DFT results

compound & space group & method & result \\
\hline
Li2MgSnSe4 & I-42m & r2SCAN+rVV10 & magnetization M 0.00 μ_B/atom \\
MgBeCl4 & I-4 & DFT-PBE & ΔEf -1.65 eV/atom \\
Ce2Mg2Al6C7 & R-3m & DFT-r2SCAN & maximum local moment m_max 0.41 μ_B; net magnetization 0.06 T; magnitude of the spin polarisation of the Fermi-level density of states 46 %; energy change from FM to the most stable non-FM ordering 0.0 meV per magnetic atom \\
Pt2AgAu & R-3m & r2SCAN+rVV10 & average volume per atom 15.9 A^3/atom \\